{"compound": "Tl4Y5Li4", "space_group": "No. 87", "method": "DFT-r2SCAN", "nearest-neighbour bond length d(Li–Tl) [Å]": 2.81, "nearest-neighbour bond length d(Y–Tl) [Å]": 3.17}